Simulation summary

formula, space group, case, method, remark, result
TaAs, I41md, "free-standing 0.8 nm diameter [100] nanowire, 10 atoms per repeat, as Ta5As5, 300 K, current along the wire", RPBE on rescaled r2SCAN geometries, not checked against measurements; very sensitive to the Fermi level, G_ball (ΔEF = -0.2 eV) 2.44 G₀; G_ball (ΔEF = -0.1 eV) 2.01 G₀; G_ball (ΔEF = +0.1 eV) 3.28 G₀; G_ball (ΔEF = +0.2 eV) 3.92 G₀
gold, #225, "free-standing 0.99 nm diameter [111] nanowire, temperature 300 K, axial current flow, 31 atoms in the 1D unit cell", PBEsol + non-self-consistent spin-orbit coupling on rescaled r2SCAN geometries, not checked against measurements, ballistic conductance 7.21 G₀; ballistic conductance per unit area 0.749 ×10¹⁵ S/m²; ballistic conductance per unit area normalised by its bulk value 0.877; conductivity normalised by its bulk value at the same constant τ 0.473
rhodium aluminide, #221, "free-standing 0.8 nm diameter [110] nanowire, wire stoichiometry Al8Rh8, 16 atoms in the 1D unit cell, temperature 300 K, axial current flow", PBEsol + non-self-consistent spin-orbit coupling on rescaled r2SCAN geometries, not checked against measurements, ballistic conductance 3.41 G₀; ballistic conductance per unit area 0.528 ×10¹⁵ S/m²; ballistic conductance per unit area normalised by its bulk value 1.25; conductivity normalised by its bulk value at the same constant τ 0.883
ruthenium monoaluminide, #221, "free-standing 0.95 nm diameter [100] nanowire, wire stoichiometry Al8Ru8, 16 atoms in the 1D unit cell, temperature 300 K, axial current flow", RPBE on rescaled r2SCAN geometries, not checked against measurements; functionals differ widely on its moments, ballistic conductance 13.0 G₀; ballistic conductance per unit area 1.38 ×10¹⁵ S/m²; ballistic conductance per unit area normalised by its bulk value 1.11; conductivity normalised by its bulk value at the same constant τ 0.770; relative contribution of the majority spin channel to the total ballistic conductance 47 %
aluminium, #225, "free-standing 1.58 nm diameter [111] nanowire, temperature 300 K, axial current flow, 85 atoms in the 1D unit cell", r2SCAN, not checked against measurements, ballistic conductance 17.3 G₀; ballistic conductance per unit area 0.686 ×10¹⁵ S/m²; ballistic conductance per unit area normalised by its bulk value 0.488; conductivity normalised by its bulk value at the same constant τ 0.284
zirconium(III) nitride, #225, "free-standing 0.78 nm diameter [100] nanowire, wire stoichiometry Zr9N9, 18 atoms in the 1D unit cell, temperature 300 K, axial current flow", RPBE on rescaled r2SCAN geometries, not checked against measurements, ballistic conductance 6.70 G₀; ballistic conductance per unit area 1.08 ×10¹⁵ S/m²; ballistic conductance per unit area normalised by its bulk value 1.05; conductivity normalised by its bulk value at the same constant τ 0.816
W, Im-3m, "free-standing 0.86 nm diameter [111] nanowire, 10 atoms per repeat, 300 K, current along the wire", PBEsol + non-self-consistent spin-orbit coupling on rescaled r2SCAN geometries, not checked against measurements, G_ball (ΔEF = -0.2 eV) 9.14 G₀; G_ball (ΔEF = -0.1 eV) 9.67 G₀; G_ball (ΔEF = +0.1 eV) 11.3 G₀; G_ball (ΔEF = +0.2 eV) 11.4 G₀
AlPt, #198, "free-standing 0.48 nm diameter [100] nanowire, wire stoichiometry Al3Pt3, 6 atoms in the 1D unit cell, temperature 300 K, axial current flow", PBEsol on rescaled r2SCAN geometries, not checked against measurements; partly reconstructed from the ideal cut, G_ball (ΔEF = -0.2 eV) 2.94 G₀; G_ball (ΔEF = -0.1 eV) 3.00 G₀; G_ball (ΔEF = +0.1 eV) 3.14 G₀; G_ball (ΔEF = +0.2 eV) 3.91 G₀
NiSi2, Fm-3m, "free-standing 1.66 nm diameter [110] nanowire, 63 atoms per repeat, as Ni21Si42, 300 K, current along the wire", RPBE on rescaled r2SCAN geometries, not checked against measurements, ballistic conductance 15.4 G₀; ballistic conductance per unit area 0.537 ×10¹⁵ S/m²; ballistic conductance per unit area normalised by its bulk value 0.901; conductivity normalised by its bulk value at the same constant τ 0.638
Rh, Fm-3m, "free-standing 0.96 nm diameter [110] nanowire, 14 atoms per repeat, 300 K, current along the wire", PBEsol on rescaled r2SCAN geometries, not checked against measurements; functionals differ widely on its moments, G_ball (ΔEF = -0.2 eV) 17.5 G₀; G_ball (ΔEF = -0.1 eV) 17.5 G₀; G_ball (ΔEF = +0.1 eV) 17.3 G₀; G_ball (ΔEF = +0.2 eV) 15.6 G₀
cobalt metal, #194, "free-standing 0.43 nm diameter [10-10] nanowire, temperature 300 K, axial current flow, 6 atoms in the 1D unit cell", PBEsol, not checked against measurements; a lower magnetic state may have been missed, G_ball (ΔEF = -0.2 eV) 1.65 G₀; G_ball (ΔEF = -0.1 eV) 2.09 G₀; G_ball (ΔEF = +0.1 eV) 3.89 G₀; G_ball (ΔEF = +0.2 eV) 3.58 G₀
nickel monoaluminide, #221, "free-standing 1.71 nm diameter [100] nanowire, wire stoichiometry Al28Ni28, 56 atoms in the 1D unit cell, temperature 300 K, axial current flow", PBEsol on rescaled r2SCAN geometries, not checked against measurements, ballistic conductance 24.0 G₀; ballistic conductance per unit area 0.809 ×10¹⁵ S/m²; ballistic conductance per unit area normalised by its bulk value 0.813; conductivity normalised by its bulk value at the same constant τ 0.448